Calculated properties

initially bare Si0.5Ge0.5(100), with buckled dimers (p(2×2)), after adsorbing 1.6 Br per nm², reaction Br(g) → Br(surface), in-plane supercell area: 1.23 nm2
functional: rev-vdW-DF2//r2SCAN+rVV10
remark: r2SCAN+rVV10 missed its lab check on metals; one random arrangement of the alloy
mean energy change of the reaction on going from zero to this coverage: -3.23 eV

Si(111), with one H on each top Si atom, after adsorbing 2.6 HF per nm², reaction HF(g) → HF(surface, split or whole), 1.15 nm² cell
functional: HSE06//r2SCAN+rVV10
remark: r2SCAN+rVV10 missed its lab check on metals; a rebuilt layer, which a real surface needn't reach
mean energy change of the reaction on going from zero to this coverage: -0.93 eV
mean ΔE_rxn from 1.7 nm⁻² up to this coverage: -1.36 eV

rearranged form of bare β-Ga2O3(010), after replacing 5.1 O per nm² by S, reaction O(surface) + 1/2 S2(g) → S(surface) + 1/2 O2(g), in-plane supercell area: 1.37 nm2
functional: r2SCAN+rVV10
remark: not checked against measurements
mean energy change of the reaction on going from zero to this coverage: 0.70 eV

Cl-covered Ag(111) at a coverage of 4.6 Cl atoms/nm², starting from the clean surface, reaction 1/2 Cl2(g) → Cl(surface), in-plane supercell area: 0.86 nm2
functional: r2SCAN+rVV10
remark: this method missed its lab check
mean energy change of the reaction on going from zero to this coverage: -2.03 eV
mean ΔE_rxn from 3.5 nm⁻² up to this coverage: -2.01 eV

m-HfO2(-111), clean before modification, with 6.9 O nm⁻² converted to 2 F each, reaction O(surface) + 2 HF(g) → 2 F(surface) + H2O(g), in-plane supercell area: 1.31 nm2
functional: rev-vdW-DF2//r2SCAN+rVV10
remark: not checked against measurements
mean energy change of the reaction on going from zero to this coverage: -1.64 eV
mean ΔE_rxn from 5.3 nm⁻² up to this coverage: -1.20 eV

Cl-covered Cu(110) at a coverage of 5.6 Cl atoms/nm², starting from the clean surface, reaction 1/2 Cl2(g) → Cl(surface), in-plane supercell area: 0.72 nm2
functional: RPBE//r2SCAN+rVV10
remark: r2SCAN+rVV10 missed its lab check
mean energy change of the reaction on going from zero to this coverage: -1.85 eV
mean ΔE_rxn from 2.8 nm⁻² up to this coverage: -1.86 eV

H adsorbed on clean diamond C(100)-2×1 with unbuckled dimers, 2.0 atoms/nm², reaction H(g) → H(surface), in-plane supercell area: 1.01 nm2
functional: r2SCAN+rVV10
remark: this method missed its lab check on metals; r2SCAN+rVV10's magnetism here may be an artefact
mean energy change of the reaction on going from zero to this coverage: -4.42 eV

TiN(100), initially unterminated, after 1.4 N/nm² were exchanged for 3 F each, reaction N(surface) + 3/2 F2(g) → 3 F(surface) + 1/2 N2(g), in-plane supercell area: 0.71 nm2
functional: RPBE//r2SCAN+rVV10
remark: not checked against measurements
mean energy change of the reaction on going from zero to this coverage: -9.97 eV

O-covered Al(110) at a coverage of 4.4 O atoms/nm², starting from the clean surface, reaction 1/2 O2(g) → O(surface), in-plane supercell area: 0.90 nm2
functional: rev-vdW-DF2//r2SCAN+rVV10
remark: r2SCAN+rVV10 missed its lab check; a rebuilt layer, which a real surface needn't reach
mean energy change of the reaction on going from zero to this coverage: -4.46 eV
mean ΔE_rxn from 2.2 nm⁻² up to this coverage: -4.75 eV

(101)-oriented α-cristobalite SiO2 whose surface, originally holding 4.9 F/nm², has lost 3.7 O/nm² and gained 2 F for every O lost, reaction O(surface) + F2(g) → 2 F(surface) + 1/2 O2(g), in-plane supercell area: 1.63 nm2
functional: rev-vdW-DF2//r2SCAN+rVV10
remark: not checked against measurements
mean energy change of the reaction on going from zero to this coverage: -3.72 eV

Cl-adsorbed β-Si3N4(10-10) (3.0 atoms/nm² added to the pristine surface), reaction 1/2 Cl2(g) → Cl(surface), in-plane supercell area: 1.32 nm2
functional: rev-vdW-DF2//r2SCAN+rVV10
remark: not checked against measurements; a rebuilt layer, which a real surface needn't reach
mean energy change of the reaction on going from zero to this coverage: -3.03 eV
mean ΔE_rxn from 1.5 nm⁻² up to this coverage: -2.94 eV

previously adsorbate-free (110) face of GaAs loaded with 2.2 HF per square nanometer, reaction HF(g) → HF(surface, split or whole), in-plane supercell area: 1.35 nm2
functional: (RPA+rSE)@PBEsol//r2SCAN+rVV10
remark: r2SCAN+rVV10 missed its lab check on metals
mean energy change of the reaction on going from zero to this coverage: -1.15 eV